Calculated properties

Within PBEsol, CeAuOS (space group Cmme) (strained +3.6% in shear between [010] and [001]) is found to have a mean distance to the nearest neighbour of 2.370 Å, a shortest distance from Au to its first shell of neighbours of 2.418 Å and a longest distance from Au to its first shell of neighbours of 2.418 Å.